Relaxed structures from a DFT study of these cases:
- an O vacancy with added H near the interface of monoclinic HfO2(001) on amorphous SiO2
- an O vacancy near the interface of monoclinic HfO2(001) on amorphous SiO2

They can include metastable forms and reference structures, such as a clean host or a free molecule. Learned potentials proposed many of the starting structures, and made any amorphous part.

A periodic cell (Hf50O177Si39, charge +1, net moment 1 μB), relaxed in r2SCAN:
266
Lattice="11.4649 0 0 0.1224 11.5557 0 0 0 26.6217" pbc="T T T"
O 10.492 1.811 0.115
O 0.542 4.051 0.061
O 2.881 8.612 0.11
O 7.936 8.806 0.122
O 3.447 11.287 0.105
O 1.166 6.708 0.202
O 6.149 4.127 0.307
O 2.789 2.26 0.535
O 9.654 5.271 0.543
O 0.592 9.284 0.531
O 7.455 0.212 0.648
Hf 5.681 11.37 0.685
O 5.447 6.962 0.807
Hf 3.528 6.743 0.97
Hf 9.996 8.99 0.983
Hf 0.784 2.203 1.226
Hf 7.759 4.463 1.238
Hf 9.13 0.758 1.411
Hf 4.728 3.158 1.39
Hf 0.135 5.558 1.583
Hf 2.408 10.069 1.565
Hf 6.821 7.963 1.683
O 1.187 0.28 1.793
O 8.306 2.659 1.814
O 3.594 4.849 1.756
O 5.84 9.694 1.896
O 10.635 7.33 2.017
O 5.477 1.419 2.379
O 10.138 10.663 2.423
O 7.757 6.136 2.471
O 0.917 3.748 2.553
O 3.292 8.33 2.588
O 10.816 1.725 2.749
O 8.615 8.646 2.734
O 6.301 3.999 2.825
O 1.69 6.261 2.811
O 3.856 10.943 2.802
O 8.157 0.536 3.309
O 3.562 2.827 3.274
O 10.343 5.095 3.254
O 1.26 9.712 3.318
O 5.916 7.564 3.529
Hf 7.14 2.264 3.686
Hf 2.615 4.588 3.692
Hf 9.496 6.945 3.714
Hf 0.333 11.529 3.665
Hf 4.836 9.318 3.758
Hf 3.974 1.02 4.047
Hf 1.773 7.897 4.146
Hf 8.672 10.273 4.107
Hf 10.855 3.32 4.157
Hf 6.333 5.659 4.164
O 1.936 0.771 4.42
O 8.85 3.025 4.511
O 4.328 5.384 4.451
O 6.654 10.026 4.459
O 11.225 7.54 4.584
O 5.869 1.281 5.053
O 1.307 3.588 5.114
O 8.228 5.898 5.13
O 10.559 10.506 5.08
O 3.647 8.211 5.173
O 11.139 1.433 5.342
O 6.592 3.748 5.389
O 2.054 6.025 5.391
O 8.937 8.357 5.387
O 4.362 10.676 5.378
O 3.602 1.955 5.978
O 10.493 4.342 5.99
O 1.379 8.876 6.014
O 8.286 11.253 5.956
O 5.968 6.531 6.077
Hf 1.587 1.691 6.293
Hf 8.47 4.037 6.35
Hf 3.941 6.308 6.337
Hf 6.282 10.938 6.297
Hf 10.842 8.593 6.356
Hf 9.909 0.393 6.721
Hf 5.333 2.718 6.725
Hf 0.768 5.018 6.77
Hf 7.697 7.325 6.795
Hf 3.118 9.618 6.77
O 2.072 11.357 7.026
O 8.963 2.211 7.132
O 4.325 4.465 7.106
O 6.676 9.086 7.101
O 11.321 6.821 7.256
O 6.222 1.008 7.677
O 1.65 3.319 7.721
O 10.894 10.244 7.695
O 8.576 5.645 7.794
O 4.009 7.895 7.765
O 0.093 1.266 7.952
O 7.018 3.614 7.996
O 2.443 5.878 7.962
O 9.354 8.181 8.037
O 4.771 10.497 7.954
O 8.851 0.08 8.541
O 4.386 2.44 8.635
O 11.21 4.715 8.688
O 6.666 7.046 8.726
O 2.105 9.303 8.711
Hf 7.905 1.864 8.906
Hf 5.649 8.794 8.942
Hf 1.091 11.079 8.892
Hf 3.315 4.136 8.968
Hf 10.241 6.507 9.077
Hf 4.719 0.561 9.297
Hf 2.46 7.376 9.326
Hf 0.153 2.846 9.373
Hf 7.096 5.199 9.449
Hf 9.386 9.825 9.353
O 2.703 0.382 9.544
O 7.39 9.581 9.678
O 5.05 4.973 9.773
O 9.623 2.425 9.886
O 0.502 7.277 9.96
O 6.607 0.837 10.277
O 2.05 3.017 10.29
O 11.287 10.054 10.284
O 8.996 5.354 10.399
O 0.448 0.933 10.532
O 7.308 3.292 10.544
O 2.606 5.623 10.51
O 4.192 7.818 10.454
O 5.163 10.195 10.53
O 9.588 7.922 10.737
O 8.979 10.955 11.133
O 4.333 1.424 11.199
O 11.291 3.706 11.315
Hf 2.315 1.082 11.501
O 6.71 6.027 11.5
Hf 9.239 3.641 11.597
Hf 4.621 5.805 11.595
Hf 7.067 10.487 11.565
Hf 6.146 2.198 11.821
Hf 11.391 8.376 11.751
Hf 10.609 0.046 11.868
Hf 1.688 4.408 11.935
O 2.648 10.705 11.872
Hf 3.993 9.354 11.981
Hf 8.302 7.016 12.347
O 1.925 7.946 12.308
O 7.381 8.739 12.313
O 5.01 3.801 12.589
O 10.898 9.929 12.799
O 7.202 0.667 12.906
O 9.652 1.634 12.869
O 2.564 2.763 12.889
O 7.652 3.076 13.052
O 9.443 5.004 13.053
O 3.08 5.589 13.083
O 5.368 10.541 13.058
O 0.754 0.688 13.159
O 10.469 7.239 13.187
O 4.276 7.712 13.185
O 0.625 5.277 13.352
Si 2.768 7.136 13.489
Si 4.005 2.997 13.604
O 4.789 1.54 13.728
Si 8.246 1.7 13.688
Si 10.653 5.731 13.865
O 8.059 6.949 14.323
O 1.552 9.938 14.316
Si 5.166 11.552 14.317
Si 0.813 11.391 14.532
O 3.831 3.602 15.044
O 2.186 7.475 14.963
O 3.894 10.984 15.083
O 10.766 11.147 15.118
O 8.16 1.671 15.304
O 6.172 0.132 15.437
O 10.578 5.416 15.452
Si 1.53 8.852 15.526
O 8.91 9.181 15.486
Si 8.234 7.701 15.726
O 1.548 0.495 15.762
O 11.444 8.699 15.92
Si 10.286 9.848 15.996
Si 6.857 1.342 16.269
Si 2.884 11.119 16.338
O 5.91 2.665 16.386
O 6.797 7.844 16.424
Si 4.559 3.578 16.486
O 2.374 9.608 16.706
O 4.805 5.134 16.809
O 9.109 6.917 16.866
Si 10.341 5.887 16.998
O 3.474 2.955 17.494
O 0.209 6.628 17.533
O 10.136 10.339 17.509
O 3.465 0.303 17.574
O 4.592 7.706 17.641
O 7.175 0.787 17.747
Si 6.102 8.31 17.79
Si 4.219 6.149 17.936
O 6.333 9.898 17.871
O 10.071 4.72 18.136
O 2.639 5.995 18.102
Si 3.08 1.671 18.379
O 1.507 1.629 18.695
Si 1.232 6.404 18.759
Si 7.01 11.072 18.755
Si 10.032 10.585 19.091
O 6.666 7.693 19.194
O 4.965 5.679 19.287
O 8.441 10.69 19.428
O 10.714 0.374 19.46
Si 10.725 4.404 19.627
O 1.376 7.75 19.622
O 3.991 1.75 19.692
O 0.659 5.219 19.695
Si 0.371 1.464 19.844
O 11.034 2.853 19.91
O 10.75 9.373 19.899
O 5.9 11.351 19.89
Si 6.147 6.438 20.075
O 7.379 5.443 20.324
Si 0.736 8.935 20.491
O 1.8 10.168 20.46
Si 4.806 0.793 20.703
O 9.793 4.86 20.874
O 1.147 1.034 21.224
O 5.851 1.703 21.515
Si 8.341 4.996 21.542
O 5.488 6.825 21.515
O 3.648 0.034 21.58
Si 2.167 11.272 21.606
O 5.236 4.183 21.987
O 0.561 8.485 22.044
O 7.767 3.575 22.142
Si 6.263 2.99 22.377
Si 5.047 5.684 22.579
O 8.317 6.159 22.7
O 1.688 10.626 23.039
O 3.556 5.809 23.124
Si 0.744 9.325 23.413
O 6.07 2.46 23.908
O 6.017 5.792 23.872
Si 7.409 6.567 23.999
O 10.764 9.771 23.967
O 10.133 0.667 24.341
O 7.129 8.131 24.264
O 11.238 2.956 24.423
O 1.718 4.647 24.369
O 8.273 10.39 24.518
O 3.538 1.399 24.6
Si 3.227 5.146 24.574
O 1.345 8.4 24.6
O 10.72 5.474 24.768
Si 9.805 10.735 24.815
Si 4.819 2.401 24.907
O 4.144 3.858 24.956
Si 0.34 4.328 25.07
Si 11.093 1.583 25.213
O 8.151 5.988 25.328
Si 7.273 9.378 25.302
O 1.129 1.048 25.692
O 3.454 6.191 25.729
O 5.938 10.158 25.729
Si 9.694 6.184 25.788
Si 2.767 1.061 25.988
O 10.142 7.697 26.018
Si 1.382 8.196 26.197
O 5.226 1.791 26.379
O 9.974 10.738 26.438

A periodic cell (Hf50O177Si39, charge -1, net moment 1 μB), relaxed in r2SCAN:
266
Lattice="11.4649 0 0 0.1224 11.5557 0 0 0 26.6217" pbc="T T T"
O 10.487 1.835 0.131
O 0.531 4.082 0.068
O 2.855 8.642 0.089
O 7.919 8.834 0.138
O 3.441 11.321 0.107
O 1.143 6.736 0.192
O 6.143 4.168 0.324
O 2.768 2.293 0.529
O 9.622 5.293 0.534
O 0.566 9.307 0.509
O 7.438 0.243 0.648
Hf 5.662 11.401 0.722
O 5.421 7.017 0.786
Hf 3.509 6.776 0.974
Hf 9.978 9.009 1
Hf 0.772 2.221 1.25
Hf 7.75 4.478 1.27
Hf 9.11 0.776 1.433
Hf 4.716 3.19 1.411
Hf 0.115 5.58 1.597
Hf 2.386 10.087 1.566
Hf 6.799 7.979 1.708
O 1.179 0.305 1.799
O 8.293 2.67 1.828
O 3.591 4.885 1.76
O 5.838 9.724 1.915
O 10.609 7.344 2.016
O 5.454 1.432 2.379
O 10.114 10.674 2.422
O 7.726 6.153 2.48
O 0.893 3.763 2.561
O 3.269 8.347 2.574
O 10.801 1.728 2.767
O 6.277 4.003 2.842
O 1.666 6.266 2.816
O 8.595 8.655 2.754
O 3.836 10.952 2.803
O 10.311 5.101 3.243
O 8.126 0.541 3.315
O 3.527 2.839 3.259
O 1.22 9.718 3.279
O 5.872 7.568 3.526
Hf 7.116 2.275 3.718
Hf 2.594 4.605 3.72
Hf 9.472 6.954 3.743
Hf 0.309 11.538 3.689
Hf 4.812 9.336 3.782
Hf 3.947 1.036 4.065
Hf 8.641 10.283 4.139
Hf 10.84 3.335 4.182
Hf 6.299 5.67 4.203
Hf 1.746 7.919 4.152
O 1.914 0.751 4.441
O 8.832 3.021 4.515
O 4.3 5.38 4.481
O 6.629 10.013 4.486
O 11.203 7.54 4.584
O 5.843 1.289 5.058
O 1.292 3.61 5.117
O 8.201 5.907 5.132
O 10.526 10.529 5.08
O 3.618 8.226 5.171
O 11.125 1.44 5.374
O 6.572 3.746 5.401
O 2.036 6.054 5.417
O 8.929 8.367 5.411
O 4.349 10.7 5.385
O 3.571 1.993 5.944
O 1.332 8.96 5.932
O 10.471 4.349 5.978
O 8.255 11.256 5.974
O 5.935 6.55 6.088
Hf 1.566 1.687 6.333
Hf 6.251 10.925 6.349
Hf 8.451 4.016 6.37
Hf 3.901 6.316 6.398
Hf 10.823 8.594 6.391
Hf 9.879 0.379 6.768
Hf 5.298 2.699 6.758
Hf 0.753 5.022 6.811
Hf 7.673 7.334 6.837
Hf 3.072 9.625 6.782
O 8.929 2.189 7.141
O 4.31 4.466 7.125
O 6.678 9.099 7.138
O 2.122 11.42 7.108
O 11.289 6.819 7.244
O 6.183 0.996 7.691
O 1.628 3.302 7.726
O 10.856 10.237 7.7
O 8.552 5.616 7.779
O 3.973 7.921 7.771
O 0.068 1.236 7.992
O 6.988 3.586 7.992
O 2.421 5.871 8.036
O 4.736 10.475 7.995
O 9.33 8.166 8.088
O 1.952 9.245 8.514
O 8.815 0.051 8.596
O 4.268 2.373 8.612
O 11.138 4.658 8.629
O 6.673 7.033 8.715
Hf 7.861 1.834 8.937
Hf 3.294 4.151 8.989
Hf 5.626 8.787 9.019
Hf 1.029 11.055 8.964
Hf 10.212 6.47 9.097
Hf 4.63 0.518 9.387
Hf 0.11 2.832 9.402
Hf 7.104 5.176 9.432
Hf 2.486 7.511 9.446
Hf 9.355 9.802 9.475
O 2.637 0.167 9.78
O 9.583 2.445 9.85
O 5.088 4.895 9.767
O 7.345 9.543 9.786
O 0.517 7.015 9.931
O 6.549 0.807 10.296
O 1.988 3.075 10.314
O 4.399 7.67 10.35
O 11.245 10.043 10.304
O 8.97 5.334 10.402
O 7.29 3.277 10.539
O 0.364 0.916 10.613
O 2.82 5.514 10.627
O 5.057 10.177 10.623
O 9.657 7.882 10.776
O 2.098 8.797 11.07
O 4.25 1.472 11.194
O 11.213 3.816 11.267
O 8.973 10.831 11.296
O 6.735 6.098 11.477
Hf 2.19 1.191 11.631
Hf 9.169 3.571 11.611
Hf 4.732 5.911 11.561
Hf 0.141 8.146 11.738
Hf 6.984 10.438 11.675
Hf 6.069 2.18 11.824
Hf 1.496 4.542 12.015
Hf 3.671 9.441 12.107
Hf 10.806 11.392 12.1
O 5.029 3.939 12.373
Hf 8.394 7.021 12.391
O 7.388 8.716 12.433
O 1.531 6.75 12.562
O 9.591 1.607 12.774
O 2.548 2.914 12.83
O 11.15 9.651 12.838
O 7.142 0.609 12.928
O 4.09 7.503 12.924
O 7.588 3.015 13.048
O 9.305 4.893 13.114
O 10.497 6.983 13.143
O 5.168 10.694 13.132
O 0.846 0.709 13.154
O 3.302 5.224 13.32
Si 3.95 3.406 13.522
O 4.893 1.88 13.605
Si 2.774 6.765 13.608
Si 8.213 1.639 13.656
O 0.45 4.715 13.66
O 2.425 9.418 13.691
Si 10.566 5.519 13.942
Si 4.853 0.331 14.226
O 8.119 6.954 14.374
O 10.534 11.349 14.712
O 3.371 0.262 14.813
Si 0.131 1.157 14.817
O 3.838 3.555 15.098
O 2.38 7.295 15.084
Si 1.927 8.896 15.134
O 8.089 1.599 15.272
O 0.348 9.026 15.448
O 9.159 9.153 15.382
O 5.876 0.292 15.474
O 10.405 5.408 15.549
Si 8.338 7.785 15.724
Si 10.519 10.005 15.657
O 1.1 0.331 15.947
Si 2.709 11.354 16.147
Si 6.778 1.4 16.238
O 2.729 9.732 16.279
O 6.003 2.819 16.427
O 6.885 8.056 16.375
Si 4.614 3.657 16.487
O 4.83 5.239 16.725
O 9.086 7.016 16.97
Si 10.279 5.937 17.063
O 10.446 10.412 17.24
O 3.337 0.427 17.436
O 0.176 6.687 17.534
O 3.587 3.091 17.586
O 4.625 7.761 17.575
O 7.124 0.842 17.712
Si 6.12 8.389 17.739
Si 4.227 6.215 17.869
O 6.254 9.978 17.896
O 2.648 6.044 18.054
O 10.024 4.781 18.215
Si 3.127 1.75 18.339
O 1.575 1.855 18.735
Si 1.239 6.428 18.72
Si 7.078 11.107 18.697
Si 10.196 10.627 18.809
O 6.675 7.737 19.143
O 8.59 10.682 19.126
O 4.975 5.729 19.222
O 10.82 0.426 19.292
O 4.098 1.649 19.609
O 1.424 7.741 19.63
Si 10.729 4.439 19.665
O 0.678 5.234 19.667
O 10.857 9.428 19.699
Si 0.412 1.528 19.804
O 11.015 2.881 19.97
Si 6.148 6.486 20.023
O 6.121 11.371 19.982
O 7.384 5.5 20.31
Si 0.772 8.973 20.418
O 1.88 10.166 20.422
Si 4.898 0.771 20.684
O 9.809 4.914 20.922
O 1.178 1.024 21.174
O 5.848 1.754 21.531
Si 8.336 5.062 21.541
O 5.464 6.861 21.463
O 3.71 0.027 21.55
Si 2.221 11.279 21.562
O 5.214 4.227 21.97
O 0.504 8.573 21.981
O 7.749 3.649 22.15
Si 6.248 3.046 22.381
Si 5.027 5.735 22.545
O 8.3 6.238 22.684
O 1.724 10.639 22.998
O 3.54 5.854 23.108
Si 0.736 9.37 23.375
O 5.999 5.849 23.836
O 6.059 2.521 23.915
O 10.771 9.841 23.949
Si 7.39 6.621 23.989
O 7.098 8.178 24.276
O 10.103 0.713 24.36
O 11.241 2.982 24.436
O 1.701 4.693 24.364
O 8.268 10.411 24.525
O 3.529 1.44 24.604
Si 3.213 5.193 24.563
O 1.317 8.427 24.567
O 10.701 5.496 24.771
Si 9.796 10.769 24.823
Si 4.806 2.447 24.916
O 4.129 3.903 24.939
Si 0.332 4.361 25.081
Si 11.084 1.611 25.231
O 8.134 6.021 25.301
Si 7.258 9.416 25.326
O 1.119 1.055 25.681
O 3.437 6.236 25.718
O 5.925 10.201 25.742
Si 9.67 6.211 25.786
Si 2.755 1.091 25.991
O 10.116 7.724 26.01
Si 1.358 8.221 26.174
O 5.213 1.839 26.385
O 9.962 10.76 26.442

A periodic cell (Hf50O177Si39, charge -1, net moment 1 μB), relaxed in r2SCAN:
266
Lattice="11.4649 0 0 0.1224 11.5557 0 0 0 26.6217" pbc="T T T"
O 10.497 1.82 0.119
O 0.532 4.069 0.061
O 2.87 8.634 0.09
O 7.93 8.825 0.126
O 3.452 11.312 0.097
O 1.157 6.721 0.197
O 6.156 4.159 0.313
O 2.776 2.285 0.52
O 9.63 5.286 0.523
O 0.578 9.296 0.515
O 7.45 0.236 0.633
Hf 5.673 11.395 0.716
O 5.438 7.007 0.77
Hf 3.528 6.768 0.971
Hf 9.988 9 0.996
Hf 0.78 2.212 1.241
Hf 7.761 4.47 1.261
Hf 9.119 0.768 1.424
Hf 4.73 3.184 1.406
Hf 0.123 5.568 1.593
Hf 2.4 10.082 1.562
O 3.602 4.878 1.749
Hf 6.812 7.97 1.698
O 1.188 0.297 1.786
O 8.308 2.664 1.819
O 5.852 9.716 1.902
O 10.62 7.335 2.009
O 5.467 1.424 2.369
O 10.124 10.666 2.411
O 7.737 6.146 2.469
O 0.905 3.755 2.551
O 3.281 8.338 2.564
O 8.606 8.648 2.743
O 10.811 1.721 2.757
O 6.289 3.995 2.831
O 1.674 6.256 2.812
O 3.851 10.947 2.79
O 3.544 2.836 3.249
O 10.316 5.091 3.231
O 8.134 0.534 3.3
O 1.236 9.715 3.276
O 5.883 7.563 3.51
Hf 7.131 2.27 3.711
Hf 2.607 4.599 3.713
Hf 9.483 6.948 3.736
Hf 0.322 11.535 3.681
Hf 4.826 9.331 3.77
Hf 3.96 1.031 4.055
Hf 1.757 7.912 4.142
Hf 8.654 10.279 4.129
Hf 10.853 3.329 4.174
Hf 6.311 5.665 4.191
O 1.926 0.756 4.421
O 8.847 3.007 4.513
O 4.311 5.381 4.464
O 6.643 10.006 4.476
O 11.214 7.529 4.578
O 5.856 1.29 5.047
O 1.304 3.608 5.102
O 8.213 5.904 5.119
O 10.54 10.527 5.067
O 3.627 8.227 5.15
O 11.138 1.439 5.366
O 6.589 3.75 5.389
O 2.049 6.051 5.411
O 8.944 8.367 5.4
O 4.363 10.698 5.371
O 3.583 1.988 5.931
O 1.343 8.946 5.926
O 10.487 4.354 5.964
O 8.268 11.267 5.954
O 5.945 6.557 6.067
Hf 1.579 1.689 6.322
Hf 6.265 10.924 6.338
Hf 8.467 4.015 6.363
Hf 3.911 6.321 6.387
Hf 10.837 8.588 6.383
Hf 5.308 2.707 6.745
Hf 9.892 0.378 6.756
Hf 0.768 5.019 6.803
Hf 7.681 7.331 6.823
Hf 3.083 9.624 6.763
O 4.324 4.474 7.103
O 6.701 9.107 7.132
O 2.111 11.409 7.074
O 8.958 2.195 7.15
O 11.31 6.821 7.252
O 6.196 0.998 7.681
O 1.634 3.3 7.702
O 3.978 7.934 7.734
O 10.863 10.236 7.679
O 8.565 5.617 7.761
O 0.076 1.232 7.995
O 7.006 3.582 7.979
O 2.435 5.874 8.039
O 4.747 10.481 7.976
O 9.34 8.159 8.082
O 1.978 9.255 8.516
O 8.801 0.035 8.57
O 4.289 2.389 8.585
O 11.139 4.652 8.616
O 6.686 7.032 8.685
Hf 7.875 1.833 8.933
Hf 1.054 11.055 8.942
Hf 3.322 4.171 8.992
Hf 5.616 8.78 9.008
Hf 10.233 6.469 9.094
Hf 4.652 0.534 9.352
Hf 0.136 2.84 9.393
Hf 7.107 5.181 9.413
Hf 9.331 9.793 9.442
Hf 2.508 7.509 9.459
O 2.652 0.257 9.693
O 5.114 4.868 9.762
O 7.333 9.519 9.8
O 9.602 2.393 9.88
O 0.525 7.008 9.96
O 4.44 7.585 10.246
O 6.553 0.816 10.294
O 1.986 3.162 10.277
O 11.222 10.056 10.263
O 8.989 5.314 10.374
O 7.305 3.284 10.524
O 0.418 0.909 10.631
O 2.846 5.541 10.649
O 5.03 10.175 10.62
O 9.672 7.875 10.787
O 2.11 8.789 11.079
O 4.257 1.521 11.151
O 11.212 3.812 11.256
O 8.947 10.856 11.256
O 6.771 6.127 11.451
Hf 2.252 1.133 11.626
Hf 9.177 3.596 11.581
Hf 4.755 5.971 11.558
Hf 6.945 10.431 11.673
Hf 6.062 2.212 11.812
Hf 0.161 8.151 11.758
Hf 1.511 4.535 11.999
Hf 10.769 11.389 11.964
Hf 3.509 9.766 12.142
O 5.034 3.973 12.395
Hf 8.404 7.042 12.395
O 7.446 8.754 12.469
O 1.526 6.745 12.597
O 2.546 2.887 12.823
O 11.124 9.706 12.814
O 7.131 0.616 12.92
O 9.626 1.549 12.859
O 4.115 7.443 12.921
O 7.62 3.014 13.024
O 9.303 4.919 13.091
O 5.191 10.707 13.148
O 0.76 0.718 13.238
O 10.511 7.004 13.179
O 3.238 5.168 13.369
Si 3.923 3.452 13.522
Si 8.205 1.633 13.647
O 4.894 1.89 13.59
O 0.423 4.664 13.646
Si 2.805 6.755 13.606
O 2.359 9.43 13.75
Si 10.571 5.516 13.931
Si 4.877 0.358 14.224
O 8.107 6.931 14.383
O 3.404 0.234 14.843
Si 0.155 0.869 14.768
O 10.543 11.277 14.924
O 3.834 3.501 15.115
O 2.417 7.282 15.1
Si 1.921 8.857 15.182
O 8.097 1.618 15.27
O 5.888 0.319 15.483
O 10.406 5.372 15.543
O 0.335 8.95 15.503
O 9.136 9.097 15.487
Si 8.3 7.716 15.757
Si 10.507 9.888 15.8
O 1.17 0.461 15.989
Si 6.792 1.419 16.248
Si 2.755 11.361 16.184
O 2.67 9.748 16.329
O 6.848 7.994 16.395
O 6.015 2.835 16.458
Si 4.611 3.654 16.495
O 4.801 5.244 16.714
O 9.038 6.921 16.992
Si 10.265 5.88 17.063
O 10.496 10.285 17.372
O 3.365 0.424 17.48
O 0.144 6.661 17.538
O 3.593 3.09 17.609
O 4.597 7.771 17.599
O 7.149 0.838 17.713
Si 6.102 8.379 17.755
Si 4.208 6.215 17.867
O 6.28 9.967 17.879
O 2.628 6.043 18.055
O 10.043 4.709 18.207
Si 3.135 1.757 18.374
O 1.574 1.836 18.749
Si 1.218 6.42 18.72
Si 7.077 11.106 18.697
Si 10.189 10.598 18.915
O 4.967 5.718 19.21
O 6.656 7.737 19.16
O 8.579 10.685 19.17
O 10.824 0.412 19.329
O 1.391 7.744 19.612
O 4.086 1.67 19.656
Si 10.734 4.413 19.675
O 0.674 5.224 19.673
Si 0.424 1.511 19.837
O 10.821 9.427 19.851
O 11.03 2.864 20.007
Si 6.135 6.47 20.023
O 6.094 11.365 19.96
O 7.375 5.486 20.3
O 1.882 10.145 20.446
Si 0.777 8.948 20.468
Si 4.899 0.765 20.702
O 9.803 4.908 20.91
O 1.198 1.007 21.198
O 5.872 1.729 21.542
Si 8.33 5.056 21.533
O 5.452 6.84 21.461
O 3.722 0.005 21.565
Si 2.235 11.257 21.585
O 5.218 4.206 21.968
O 0.565 8.513 22.022
O 7.755 3.64 22.145
Si 6.259 3.032 22.385
Si 5.027 5.713 22.547
O 8.296 6.236 22.669
O 1.738 10.62 23.018
O 3.54 5.835 23.106
Si 0.759 9.344 23.399
O 6.006 5.833 23.831
O 6.073 2.514 23.919
O 10.784 9.818 23.942
Si 7.393 6.616 23.982
O 10.12 0.693 24.345
O 7.095 8.171 24.266
O 11.241 2.97 24.426
O 1.708 4.673 24.363
O 8.281 10.395 24.51
O 3.542 1.433 24.596
Si 3.216 5.18 24.566
O 1.335 8.406 24.585
O 10.71 5.488 24.76
Si 9.809 10.751 24.814
Si 4.816 2.439 24.917
O 4.139 3.895 24.939
Si 0.334 4.347 25.075
Si 11.094 1.597 25.22
O 8.146 6.017 25.288
Si 7.266 9.409 25.317
O 1.131 1.045 25.665
O 3.442 6.23 25.712
O 5.936 10.198 25.731
Si 9.681 6.205 25.776
Si 2.764 1.083 25.984
O 10.131 7.717 26.002
Si 1.372 8.207 26.19
O 5.222 1.83 26.383
O 9.975 10.746 26.43
